Simulation summary

Calculations on Al3GaAs4 (#215) with GGA-PBE yield an energy of mixing from AlAs and GaAs in the F-43m structure of 2.620 meV/atom.